DFT-r2SCAN gives LiBO2 [R3] a net spin moment of 0.00 Bohr magnetons per atom.
DFT-r2SCAN gives orthorhombic MgRh2B2 [Fddd] a net spin moment of 0.00 Bohr magnetons per atom.
DFT-r2SCAN gives tetragonal Pt4AlSi [P4/mmm] a net spin moment of 0.00 Bohr magnetons per atom.
r2SCANh predicts that fluorite-type rhodium dihydride has a net spin moment of 0.00 Bohr magnetons per atom.